First-principles data

We ran HSE06 on r2SCAN geometries on an O atom (bonded to 1 In and 2 Ga; 2.93 Å from the defect) at an O vacancy holding one H (charge -1; as H on metal; the missing O was bonded to 1 In and 3 Zn; nearest metals Zn at 1.7 Å, Zn at 1.9 Å, Zn at 2.6 Å, In at 3.1 Å and Ga at 3.3 Å) in amorphous InGaZnO4 (remark: such values missed their lab check; a learned potential made the glass; metals trap two of the electrons, and in HSE06 such forms are almost never as stable as charge +1) and found that its ¹⁷O quadrupolar coupling constant C_Q is 5.92 MHz.